- gaseous TiF4, name: titanium tetrafluoride: ωB97M-V//ωB97X-D3(BJ) F 2p contribution to the orbital from which the electron is removed in vertical ionisation 100 %, RMS radius of the vertically ionized orbital 1.8 angstrom
- gaseous AuF2, name: gold difluoride: ωB97M-V//ωB97X-D3(BJ) (remark: not a one-electron transition, so may not be a spectrum's first strong band) F 2p contribution to the orbital from which the electron is removed in vertical ionisation 62 %, Au 5d contribution to the orbital from which the electron is removed in vertical ionisation 38 %, RMS radius of the vertically ionized orbital 1.7 angstrom
- gaseous SeF6, name: selenium hexafluoride: ωB97M-V//ωB97X-D3(BJ) F 2p contribution to the orbital from which the electron is removed in vertical ionisation 100 %, RMS radius of the vertically ionized orbital 1.8 angstrom
- gaseous HfF4(CO), name: carbonyltetrafluorohafnium: ωB97M-V//ωB97X-D3(BJ) F 2p contribution to the orbital from which the electron is removed in vertical ionisation 70 %, C 2s contribution to the orbital from which the electron is removed in vertical ionisation 17 %, C 2p contribution to the orbital from which the electron is removed in vertical ionisation 8 %, RMS radius of the vertically ionized orbital 2.0 angstrom
- gaseous TaF5(OH2), name: aquapentafluorotantalum: ωB97M-V//ωB97X-D3(BJ) F 2p contribution to the orbital from which the electron is removed in vertical ionisation 91 %, O 2p contribution to the orbital from which the electron is removed in vertical ionisation 9 %, RMS radius of the vertically ionized orbital 1.9 angstrom
- gaseous SnF4, name: tin tetrafluoride: ωB97M-V//ωB97X-D3(BJ) F 2p contribution to the orbital from which the electron is removed in vertical ionisation 98 %, RMS radius of the vertically ionized orbital 1.9 angstrom
- gaseous W(CF3)F5, name: pentafluoro(trifluoromethyl)tungsten: ωB97M-V//ωB97X-D3(BJ) F 2p contribution to the orbital from which the electron is removed in vertical ionisation 52 %, W 5d contribution to the orbital from which the electron is removed in vertical ionisation 18 %, C 2p contribution to the orbital from which the electron is removed in vertical ionisation 16 %, C 2s contribution to the orbital from which the electron is removed in vertical ionisation 7 %, contribution from outside the free atoms' occupied shells to the orbital emptied by vertical ionisation 5 %, RMS radius of the vertically ionized orbital 1.7 angstrom
- gaseous PF3, name: phosphorus trifluoride: ωB97M-V//ωB97X-D3(BJ) F 2p contribution to the orbital from which the electron is removed in vertical ionisation 35 %, P 3s contribution to the orbital from which the electron is removed in vertical ionisation 35 %, P 3p contribution to the orbital from which the electron is removed in vertical ionisation 28 %, RMS radius of the vertically ionized orbital 1.4 angstrom
- gaseous BF3(NCMe), name: (acetonitrile)trifluoroboron: ωB97M-V//ωB97X-D3(BJ) F 2p contribution to the orbital from which the electron is removed in vertical ionisation 81 %, N 2p contribution to the orbital from which the electron is removed in vertical ionisation 9 %, C 2p contribution to the orbital from which the electron is removed in vertical ionisation 7 %, RMS radius of the vertically ionized orbital 1.9 angstrom
- gaseous LaF3, name: lanthanum trifluoride: ωB97M-V//ωB97X-D3(BJ) F 2p contribution to the orbital from which the electron is removed in vertical ionisation 93 %, La 5p contribution to the orbital from which the electron is removed in vertical ionisation 5 %, RMS radius of the vertically ionized orbital 2.2 angstrom
- gaseous ClF3, name: chlorine trifluoride: ωB97M-V//ωB97X-D3(BJ) F 2p contribution to the orbital from which the electron is removed in vertical ionisation 52 %, Cl 3p contribution to the orbital from which the electron is removed in vertical ionisation 48 %, RMS radius of the vertically ionized orbital 1.5 angstrom